First-principles data

| Crystal | Case | Theory | Remark | Core-level Co 2p3/2 binding-energy shift (relative to the substrate's own line) [eV] |
|---|---|---|---|---|
| bare Co(0001) surface | surface Co atom (bonded to 9 Co, and to Cl and Ta of the adsorbate; 0.1 Å above the adsorbate-free surface's top heavy atom) beside the adsorbed product of the step TaCl5 → TaCl4* + Cl*, adsorbate coverage of 1.19 per nm² | PBEsol ΔSCF on r2SCAN+rVV10 geometries | its lab check passed, but had no case like this; the product may have lower forms; about the mean of a spin-split line | -0.18 |